Computed values

EAM (force field) gives CuPt2Pd2 (No. 63) (remark: without LO-TO splitting) a highest phonon wavenumber at q = 0 (without LO–TO splitting) of 225 cm-1. r2SCAN+D3(BJ) predicts that HfPt3Se6Te2 (P3m1) has a near-Fermi-level density of states (DOS, window half-width ≈ 0.4 eV) of 0.258 states/eV per atom. DFT (LDA) gives MoTiS2Te2 (No. 187) (remark: doubtful: it includes the strain energy of another functional's geometry) a formation energy from the elements of -0.8 eV per atom. DFT-r2SCAN predicts that cotunnite HfO2 (No. 62) (under uniaxial strain of +2% in the [010] direction, other dimensions fixed) has a strong-absorption onset (α = 10 μm⁻¹) of 5.590 eV, a reflectance (589 nm) of 15.80 %, a RI at 589 nm of 2.320, a 589 nm extinction coefficient of 0.000, a RI at 193 nm of 3.292 and a 193 nm extinction coefficient of 0.680. Measurements on unstrained HfO2 (phase not stated) find a refractive index of 1.95 (infrared). rev-vdW-DF2 gives PtSn2TiS8 (No. 8) (P = 1 GPa) a volume of 20 Å^3/atom. DFT-PBEsol predicts that GaInCa2N2 (No. 99) has a formation energy from the elements of -0.7 eV per atom. DFT-PBEsol predicts that Zn2Be2MgS5 (No. 160) (-3% equibiaxial strain in (10-10)) has a directionally averaged hole effective mass (harmonic mean) of 0.517 m_0, a strain energy of 15.88 meV per atom and an avg. in-plane stress (+ = tension) of -4.752 GPa. DFT-PBEsol gives MoAsP (Pca21) (+2% biaxial strain in the (001) plane) a volume of 16 Å^3/atom. SevenNet-0 (machine-learned potential) gives CuCo9WNb (No. 160) a lowest ω_opt(Γ) (< 0 if imaginary) of 78.81 cm-1. DFT-HSE06 predicts that Ag2AuSn4 (C2/m) (remark: doubtful: it includes the strain energy of another functional's geometry) has a formation energy from the elements of 0.0 eV per atom. BLYP gives Sn2Cu3Pd4 (No. 12) (+1% equibiaxial strain in (100)) a near-Fermi-level density of states (DOS, window half-width ≈ 0.2 eV) of 0.286 states/eV per atom. SevenNet-l3i5 (machine-learned potential) predicts that RhMgCa2O6 (No. 148) has a formation energy from the elements of -1.9 eV per atom.